Simulation summary

1. Ga4PbTe7 (P-3m1), under biaxial strain of -1.5% in the (0001) plane: PBE+D3(BJ) average DOS within approximately ±0.4 eV of the Fermi level 0.418 states/eV per atom, E_strained − E_unstrained 2.954 meV/atom, average in-plane stress (tensile positive) -1.073 GPa